Q: What does PET-OMAD-S (machine-learned potential) give for Sn2Pb7Si in Cm?
A: The lowest zone-center optical phonon frequency (negative if imaginary) is 13.47 cm-1.